DFT results

Within isotropic Eliashberg theory in r2SCAN, Zr6OsPb2 (space group P-62m) is found to have a r2SCAN-based critical temperature within the isotropic Migdal–Eliashberg formalism of 7.8 K.
Within isotropic Eliashberg theory in r2SCAN, YC2 (space group C2/m) is found to have a r2SCAN-based critical temperature within the isotropic Migdal–Eliashberg formalism of 0.0 K. Measurements on YC2 (I4/mmm) find a superconducting temperature of 4 K.
ScRu2Al (space group Fm-3m) was studied in isotropic Eliashberg theory in r2SCAN, where its r2SCAN-based critical temperature within the isotropic Migdal–Eliashberg formalism equals 2.7 K.
Within isotropic Eliashberg theory in r2SCAN, Pt₂ZnGa (space group No. 123) is found to have a r2SCAN-based critical temperature within the isotropic Migdal–Eliashberg formalism of 0.4 K.
Within isotropic Eliashberg theory in r2SCAN, NbZnAl₂ (space group No. 123) is found to have a r2SCAN-based critical temperature within the isotropic Migdal–Eliashberg formalism of 0.5 K.
Within isotropic Eliashberg theory in r2SCAN, Li₃Tl (space group No. 225) is found to have a r2SCAN-based critical temperature within the isotropic Migdal–Eliashberg formalism of 1.6 K.
Within isotropic Eliashberg theory in r2SCAN, A15 Nb3Sn (space group Pm-3n) is found to have a r2SCAN-based critical temperature within the isotropic Migdal–Eliashberg formalism of 34.6 K. In the lab, it shows a superconducting temperature of 17.9 K (before irradiation).
NaCa₄Be₅Si₅ (space group No. 187) was studied in isotropic Eliashberg theory in r2SCAN, where its r2SCAN-based critical temperature within the isotropic Migdal–Eliashberg formalism equals 0.2 K.